DFT results

r2SCAN+U+rVV10 run on Rb3Cu2Br2Cl5 [I4/mmm, tetragonal] finished: unsigned quadrupole coupling constant (QCC) of Br = 210 MHz, highest zero-field quadrupole resonance frequency of the Br nuclei = 105 MHz
r2SCAN+rVV10 run on Na2AgBr3 [Immm, orthorhombic] finished: average electron effective mass = 0.32 m_0
r2SCAN+rVV10 run on CaAcPS [R3m, rhombohedral] finished: electron effective mass for density of states calculations = 0.95 m_0, effective density of states in the conduction band at 300 K = 2.3e+19 cm^-3, energy separation between the two lowest conduction bands = 2.81 eV, hole effective mass mh* = 1.1 m_0, hole DOS mass mdh = 1.7 m_0, valence band effective density of states Nv at 300 K = 5.6e+19 cm^-3
DFT-r2SCAN run on La2Y3In [Cmmm, orthorhombic] finished: modulus of rigidity (G) = 21.5 GPa, elastic modulus (E) = 53.9 GPa, Poisson's ratio ν = 0.25, D_calc = 5.57 g/cc, bulk modulus −V(∂P/∂V) = 36.0 GPa, universal elastic anisotropy index = 1.3
r2SCAN+SOC run on K6SBr2Cl2 [C2/m, monoclinic] finished: valence-band spin splitting Δv = 0.00 meV, valence-band spin-splitting coefficient α = 0.00 eV Å, conduction-band spin splitting = 0.00 meV, conduction-band spin-splitting coefficient α = 0.00 eV Å
DFT-r2SCAN run on Hf2CrNi [P4/mmm] finished: average Hf Bader charge = 1.08 e, average Cr Bader charge = -0.81 e, average Ni Bader charge = -1.35 e
DFT-r2SCAN run on Ba2LaNbO6 [Fm-3m, cubic] finished: C11 = 261 GPa, C12 = 69.1 GPa, C44 = 26.9 GPa
DFT-r2SCAN run on YCuAu [Cmcm, orthorhombic] finished: C44 = 30.5 GPa, C55 = 54.5 GPa, C66 = 20.7 GPa
r2SCAN+U shifted to the HSE06 gap run on Ce2AcUO8 [Pmmm, orthorhombic] finished: index of refraction along a at a wavelength of 589 nm = 2.38, refractive index along the b axis at 589 nm = 2.52, nc(589 nm) = 2.57
DFT-r2SCAN run on CoRuGa2 [P4/mmm, tetragonal] (remark: metallic, and in good metals electrons carry most of the heat) finished: electronic thermal conductivity κe at 300 K estimated using the Wiedemann-Franz law = 140 W/(m K), bulk/shear modulus ratio = 1.86, longitudinal sound velocity = 5.84 km/s, shear wave velocity = 3.27 km/s, average acoustic velocity = 3.64 km/s, TD = 464 K, κL,min = 1.3 W/(m K)
r2SCAN+U run on NiPd2F9 [P321, trigonal] finished: ΔHf = -1.62 eV per atom
DFT-r2SCAN run on HfZrRuRh [F-43m, cubic] finished: minimum Hf–Rh interatomic distance = 2.82 Å, minimum Hf–Ru interatomic distance = 2.82 Å, minimum Zr–Ru interatomic distance = 2.82 Å
DFT-r2SCAN run on Hf2PtP2 [P63/mmc] finished: volume per atom = 17.2 A^3/atom
r2SCAN+rVV10 run on Li6SnI8 [Fm-3m] finished: ΔHf = -1.19 eV per atom
DFT-r2SCAN run on PdAu6 [P4/mmm] finished: mean Bader atomic volume of palladium = 15.2 Å^3, mean Bader atomic volume of gold = 19.0 Å^3
DFT-r2SCAN run on Ca2MnN3 [P-1, triclinic] finished: C45 = -3.9 GPa, C46 = -4.0 GPa, C56 = -10.5 GPa
DFT-r2SCAN run on ScPt2 [I41/amd] (remark: metallic, and in good metals electrons carry most of the heat) finished: bulk/shear modulus ratio = 2.27, longitudinal sound velocity = 4.50 km/s, shear wave velocity = 2.37 km/s, average acoustic velocity = 2.65 km/s, TD = 311 K, κL,min = 0.80 W/(m K)
DFT-r2SCAN run on LiBe2AlSe4 [I-42m, tetragonal] finished: average Li Bader charge = 0.87 e, average Be Bader charge = 1.64 e, average Al Bader charge = 2.24 e, average Se Bader charge = -1.60 e
DFT-r2SCAN run on Rh2PdSn [Fm-3m] finished: spontaneous magnetization = 0.13 T, spin polarization at the Fermi level = -67 %
DFT-r2SCAN run on SrAg4In8 [I4/mmm, tetragonal] finished: electron occupation of the 4d subshell per silver atom = 9.8, EF-referenced center of mass of the occupied Ag 4d partial DOS = -5.43 eV, electron occupation of the 5s subshell per indium atom = 1.2, EF-referenced center of mass of the occupied In 5s partial DOS = -5.46 eV, electron occupation of the 5p subshell per indium atom = 2.2, EF-referenced center of mass of the occupied In 5p partial DOS = -3.45 eV
r2SCAN shifted to the HSE06 gap run on LiCuUS4 [Imm2, orthorhombic] finished: index of refraction along a at a wavelength of 589 nm = 2.76, refractive index along the b axis at 589 nm = 3.21, nc(589 nm) = 3.21
DFT-r2SCAN run on CaAg2InF8 [P2/m, monoclinic] finished: ΔHf = -2.49 eV per atom
DFT-r2SCAN run on Ta3S5 [P1] finished: bulk modulus B = 98 GPa
r2SCAN+rVV10 run on RbMgSbS3 [P21/m, monoclinic] finished: E_hull = 84 meV atom⁻¹, cohesive energy Ec = 3.51 eV per atom, D_calc = 3.09 g/cc, formation energy with SOC = -1.060 eV per atom
DFT-r2SCAN run on ordered Hg0.2Cd0.8O [I4/m, tetragonal] (remark: metallic, and in good metals electrons carry most of the heat) finished: bulk/shear modulus ratio = 3.35, longitudinal sound velocity = 4.72 km/s, shear wave velocity = 2.18 km/s, average acoustic velocity = 2.46 km/s, TD = 309 K, κL,min = 0.90 W/(m K)
DFT-r2SCAN run on MgCu6In [Amm2, orthorhombic] finished: bare Drude plasma energy = 7.27 eV, lowest bare plasma energy over all polarisations = 6.48 eV, lowest plasmon frequency = 12.04 eV, Q_LSP (−ε′/ε″) at 633 nm = 3.0, solar absorptance of an opaque sample = 21 %, VLT (10 nm film) = 46 %
r2SCAN+rVV10 run on C12H12FeO6 [P21/c, monoclinic] finished: modulus of rigidity (G) = 14.6 GPa, elastic modulus (E) = 38.1 GPa, Poisson's ratio ν = 0.30, D_calc = 1.78 g/cc, bulk modulus −V(∂P/∂V) = 18.9 GPa, universal elastic anisotropy index = 7.4
r2SCAN+rVV10 run on Ba2GaAsP [Pmmn] finished: minimum Ga–As interatomic distance = 2.41 Å, minimum Ga–P interatomic distance = 2.45 Å, minimum Ba–As interatomic distance = 3.33 Å
r2SCAN+rVV10 run on C12H14ClN4O7Re [P-1] finished: volume per atom = 10.5 A^3/atom
r2SCAN+rVV10 run on Rb2CaMgBr6 [Fm-3m, cubic] finished: highest zero-field quadrupole resonance frequency of the Br nuclei = 45.9 MHz
DFT-r2SCAN run on Mg2CuAu4Sn [R-3m] finished: electron occupation of the 5p subshell per tin atom = 3.4, EF-referenced center of mass of the occupied Sn 5p partial DOS = -3.85 eV
DFT-r2SCAN run on ZnF3 [Pm-3m] finished: CIE 1976 lightness = 92, a* value = -9, b* value = 0.00, CIE 1976 a,b chroma = 9